{"formula": "ordered CdSe0.5Te0.375S0.125", "sg": "R3m", "xc": "LDA", "remark": "doubtful: it includes the strain energy of another functional's geometry", "enthalpy of mixing ΔH_mix from the R3m end members Cd2SeTe and Cd2SeS [meV atom⁻¹]": 7.487}